## pristine Cu(111), ordered monolayer of the alkyne C20H38 (R-C≡CH → RCC* + ½ H2, R = octadecyl), 3.64 × 10¹⁴ molecules/cm², 1 per cell
BEEF-vdW on rev-vdW-DF2 geometries results
remark: this kind of calculation missed its lab check; such changes were mostly too negative
ΔWF upon coating: -1.65 eV